Computed values

* RuSi (#221), isotropic in-plane tensile strain, (100) orientation, out-of-plane lattice spacing optimized: DFT-r2SCAN d(Ru–Ru) of the most stretched bond at a biaxial strain of 0% 2.913 angstrom, d(Ru–Ru) of the most stretched bond at a biaxial strain of 0.8% 2.936 angstrom, d(Ru–Ru) of the most stretched bond at a biaxial strain of 2% 2.971 angstrom, d(Ru–Ru) of the most stretched bond at a biaxial strain of 4% 3.030 angstrom, d(Ru–Ru) of the most stretched bond at a biaxial strain of 6% 3.088 angstrom
* InGaZnO4 in the R3m structure with 11.1% Sr occupancy of the Zn positions (dopant density 1.4×10²¹ cm⁻³), charge-neutral periodic doped supercell, Ga and Zn in different crystal layers, at the pristine r2SCAN lattice parameters: DFT-r2SCAN (remark: not checked against measurements) average relative change in lattice parameter for an unconstrained cell 0.634 %, c-axis lattice strain upon cell relaxation 1.154 %, fractional change in lattice spacing normal to c if the supercell were relaxed 0.374 %, relative change in lattice parameter per unit dopant concentration 4.65 Å³, calculated ΔE_g from dopant-induced strain only -0.086 eV
* WSe2 (2H polytype, P63/mmc) containing 6.7×10²⁰ P atoms per cm³ on 2.08% of its Se lattice sites, bulk layered material, ordered neutral dopants, lattice constants fixed at pristine r2SCAN+rVV10 values, SOC neglected: LAK on r2SCAN+rVV10 geometries (remark: not checked against measurements) free-hole count per dopant 1
* bare Au(111) surface, ordered monolayer of the alcohol C8H18O (R-OH → RO* + ½ H2, R = octyl), grafting density 5.49 molecules/nm², 2 per simulation cell: optB88-vdW on rev-vdW-DF2 geometries (remark: this kind of calculation missed its lab check; such changes were mostly too negative; noisy by about 0.05 eV; without the herringbone reconstruction) work function shift relative to the uncoated surface -0.70 eV
* As on Si sites at the coincidence-matched Ti(0001)/B20 CoSi(001) interface, area per solute 1.15 nm², surface cell ratio 6:15, relative rotation 0°, residual Ti strain 3.4% / -0.5%: RPBE (remark: the same calculation in r2SCAN missed its lab check; an idealized interface, with no sites tried inside the Ti; the partner has distorted; a lower structure may exist; a lower, rearranged form isn't counted; the interface was relaxed in a higher electronic state; the conductor would break within itself first) Rice-Wang strengthening energy per solute atom (positive = strengthening, negative = embrittling), solute remaining on the CoSi surface -0.68 eV
* gaseous SbH(tBu)2, name: bis(tert-butyl)hydridoantimony: ωB97X-D3(BJ) centre-to-ligand Sb–H distance 1.709 angstrom, centre-to-ligand Sb–C distance 2.178 angstrom, C–Sb–C angle 106 degrees, C-Sb-H bond angle 94 degrees
* Si–H cleavage reaction of SiH2(OH)-H with HF2⁻ in water, microsolvated by 3 extra waters, 1 mol/L etchant, associative route: ωB97M-V/SMD//B3LYP-D4 (remark: this method missed its lab check) ΔG(separated reactants → reactant complex) at 25 °C 18.4 kJ/mol, free energy of the Si–F bond-forming transition state TS1 relative to the isolated reactants at 25 °C 40.6 kJ/mol, G(adduct intermediate) − G(separated reactants) at 25 °C 29.0 kJ/mol, G(TS2) − G(separated reactants) for the Si–H bond-breaking and H-transfer step at 25 °C 54.6 kJ/mol, G(product complex) − G(separated reactants) at 25 °C -93.5 kJ/mol
* extra Co atom in methyl-doped organosilicate glass (SiCOH) at one CH3 to three Si, energetically preferred site of each cell, arithmetic mean over cells: DD-PBE0 on r2SCAN geometries (remark: not checked against measurements; the glass is a bond-switching model) (2+/+) double donor level above the valence band 4.60 eV, (+/0) donor level above the valence band 6.34 eV, acceptor ionization energy (0/-) 8.12 eV
* bare Cu(111), C atom (bonded to 3 H and O; one of 4 alike) of intact adsorbed Ti(OMe)4, coverage 1.14 per nm²: r2SCAN ΔSCF on r2SCAN+rVV10 geometries (remark: not checked against measurements; the hole is probably overscreened in this small cell; a charge-transfer final state, so the main line may lie higher) core-level C 1s binding-energy shift (relative to C bonded to 3 H and O in gaseous Ti(OMe)4, after adding the adsorbate-free surface's work function) -0.19 eV, final-state (screening) part of the C 1s shift (relative to C bonded to 3 H and O in gaseous Ti(OMe)4, after adding the adsorbate-free surface's work function) -1.53 eV
* gaseous AlH(nPr), name: hydrido(propyl)aluminium: binary-encounter-Bethe (BEB) theory on G0W0 levels//ωB97X-D3(BJ) (remark: not checked against measurements) total cross section for ionization by electron impact at 8 eV 0.107 Å², total cross section for ionization by electron impact at 10 eV 0.544 Å², total cross section for ionization by electron impact at 12 eV 1.19 Å², total cross section for ionization by electron impact at 15 eV 2.87 Å², total cross section for ionization by electron impact at 20 eV 6.01 Å², total cross section for ionization by electron impact at 30 eV 10.1 Å²
* the gas-phase protolysis NiCl2 + (CH3)3CNH2 → Ni((CH3)3CNH)Cl + HCl: r2SCAN-D4//ωB97X-D3(BJ) (remark: the same calculation in ωB97M-V missed its lab check on transition metals' reaction enthalpies) heat of reaction ΔH at 298 K 54.6 kJ/mol
* pristine (001) facet of m-HfO2, F atom (bonded to Xe) of intact adsorbed XeF2, θ = 0.95 nm⁻²: r2SCAN ΔSCF on r2SCAN+rVV10 geometries (remark: not checked against measurements; the surface is metastable, as it has a lower form; at best metastable, as a reacted form is lower; less sure, as electrons probably drifted into a level that the hole pulls down) F 1s BE shift (reference: F attached to Xe in XeF2 vapor) -0.79 eV, final-state contribution to the F 1s core-level shift relative to F bonded to Xe in gas-phase XeF2 -2.09 eV
* alpha-quartz SiO2, S_O-Sn_Si, charge +1, spin 1/2, about C1 symmetry, nucleus: S with 1 Si at 2.17 Å and 1 Sn at 2.45 Å, part of the defect and with the most spin: PBEsol on HSE06 geometries (remark: the isotropic part lacks core polarization) A_iso(³³S) 16.8 MHz, ³³S anisotropic hf interaction constant b (A_parallel = a_iso + 2b) 71.1 MHz
* Se-substituted polar orthorhombic Hf0.5Zr0.5O2 (Pca2_1) with Se on 6.25% of the anion sites, mechanically free, single Hf16Zr16O60Se4 SQS, monodomain, long axis as 1, polarization as 3, sign of P taken from the fluorite reference: DFT-HSE06 (remark: not checked against measurements) piezoelectric charge coefficient (d33) 0.2 pm/V, piezoelectric charge coefficient (d31) -1.7 pm/V, piezoelectric charge coefficient (d32) -6.9 pm/V, piezoelectric charge coefficient (d15) -6.3 pm/V, piezoelectric charge coefficient (d24) 9.7 pm/V, d33,f with in-plane substrate clamping, along c -2.94 pm/V
* sapphire (Al2O3), La_Al-v_Al, defect charge of -3: DFT-r2SCAN Al Bader charge (one atom, 1.0 Å from the defect center) 2.51 e, O Bader charge (one atom, 1.1 Å from the defect center) -1.61 e, O Bader charge (one atom, 1.8 Å from the defect center) -1.67 e, O Bader charge (one atom, 2.1 Å from the defect center) -1.67 e, O Bader charge (one atom, 2.2 Å from the defect center) -1.67 e, O Bader charge (one atom, 2.5 Å from the defect center) -1.67 e
* rutile GeO2 (P42/mnm), Al on Ge's site next to Ga on Ge's site, charge 0, spin 1, about Cs symmetry, nucleus: O with 2 Ge at 1.86 to 1.88 Å and 1 Al at 1.87 Å, 2.62 Å from the atom with the most spin, mean of 2 alike: r2SCAN on HSE06 geometries (remark: in a test radical the isotropic part was over 25% off the all-electron value) isotropic hyperfine interaction with the oxygen-17 nucleus -3.25 MHz, ¹⁷O dipolar hyperfine coupling T (A∥ = a_iso + 2T) -4.21 MHz
* Ge, P_Ge-Sb_Ge, at the measured lattice, charge 0, atom: Sb with 3 Ge at 2.62 to 2.63 Å, part of the defect: r2SCAN ΔSCF (remark: such values missed their lab check, which had only other elements; one k-point can split like atoms by about 0.3 eV) Sb 3d BE shift referenced to the antimony-on-germanium defect with charge +1 -0.94 eV, initial-state term of ΔE_B(Sb 3d) (reference: Sb on the Ge site, defect charge +1) -0.97 eV, Sb 3d XPS shift due to final-state effects (referenced to antimony substituting for germanium in the +1 charge state) 0.03 eV
* Al2SbAs (#115), point defect Ge_Sb, chemically ordered alloy: r2SCAN+rVV10 net atomic charge of Ge from Bader analysis, defect charge state 0 -2.04 e, net atomic charge of Ge from Bader analysis, defect charge state -1 -2.33 e
* 4H-SiC, vanadium incorporated on the silicon sublattice complexed with the fluorine interstitial, 4H polytype, charge +1, spin 1/2, on the quasi-cubic site of Si, about C1 symmetry, nucleus: Si with 4 C at 1.82 to 1.97 Å and 1 V at 2.57 Å, 2.57 Å from the atom with the most spin: DFT-HSE06 (remark: the isotropic part lacks core polarization) ²⁹Si HFC A_xx (principal value of smallest magnitude) -16.5 MHz, median-magnitude eigenvalue of A(²⁹Si) -17.0 MHz, ²⁹Si HF tensor principal value A_ii (largest in magnitude) -18.3 MHz
* amorphous In-Ga oxide (In:Ga = 1:1), In atom (bonded to 5 O; 3.11 Å from the defect) at an O vacancy holding one H (charge +1; as H on metal; the missing O was bonded to 3 In and 1 Ga; nearest metals In at 2.5 Å, In at 2.5 Å, In at 2.7 Å, Ga at 2.7 Å and In at 3.0 Å): HSE06 on r2SCAN geometries (remark: such values missed their lab check, which had only other elements; a learned potential made the glass; includes a lasting rearrangement of the glass; the sign means little, as η is near 1) C_Q(¹¹⁵In) 167 MHz
* solid La(C17H29)2(BH4) (C17H29 has SMILES CC(C)(C)c1cc(C(C)(C)C)[c-](C(C)(C)C)c1), hypothetical molecular crystal, C2/c, primitive cell containing 2 f.u., structure prototype: the Dy analog: r2SCAN+rVV10//rev-vdW-DF2 (remark: the same calculation in rev-vdW-DF2 missed its lab check on differences between like compounds; the molecule's bonding changes as it leaves the crystal) vibrationless sublimation energy Δ_subE at 0 K 151.3 kJ/mol, subl. enthalpy (298 K, ΔE_static − 2RT approximation) 146.3 kJ/mol
* Pb-substituted Ruddlesden-Popper Sr4Ti3O10 (2 Pb on Sr sites per 2 f.u.), most stable ordering found, fully relaxed to zero stress, space group P-1, a ≤ b in the undistorted Ruddlesden-Popper cell: PBEsol on r2SCAN+rVV10 geometries (remark: not checked against measurements) average lead Born charge along a 3.28 e, mean Pb BEC along b 3.21 e, mean cc component of the Born effective charge tensor of Pb 3.69 e, average strontium Born charge along a 2.53 e, mean Sr BEC along b 2.55 e, mean cc component of the Born effective charge tensor of Sr 2.61 e
* amorphous indium gallium zinc oxide with an atomic ratio of In:Ga:Zn = 2:1:3, In atom (with a share of the trapped electrons; neighbours O at 2.09, 2.12, 2.27 and 2.54 Å; nearest metal Zn at 2.54 Å; 5.04 Å from the defect) at interstitial H (charge -1; as a hydroxyl; nearest metals Zn at 2.3 Å, Zn at 2.4 Å, Zn at 2.5 Å, Zn at 2.6 Å and In at 2.8 Å): DFT-r2SCAN (remark: not checked against measurements; a learned potential made the glass; metals trap two of the electrons, and in HSE06 such forms are almost never as stable as charge +1; includes a lasting rearrangement of the glass; without the cell's charged background, about 0.2 eV higher per unit of positive charge; with the core hole its sign may differ) initial-state ΔBE(In 1s) vs. the In mean in the defect-free film 0.05 eV, initial-state In 1s core-level shift (CLS) from the same atom's binding energy in the pristine structure -0.06 eV
* SiH2I2* scission to SiHI2* + H* over Ni-terminated δ-phase Ni2Si (100) (lattice axes b < a < c) carrying 2.9 preadsorbed CH2CHCH2 per nm², surface cell area 1.05 nm²: optB88-vdW//rev-vdW-DF2 (remark: the same calculation in rev-vdW-DF2 missed its lab check on clean surfaces' barriers; the layer rearranges into a higher form than its reference, and a lower one may exist; it may split as it lands) energy barrier for the surface reaction from the adsorbed initial state 0.06 eV